Formula & Symmetry & Functional & ΔH$_f$ [eV atom⁻¹] \\
\hline
MnGa$_{26}$N$_{27}$ & Fm$\bar{3}$m & r²SCANh & -0.20 \\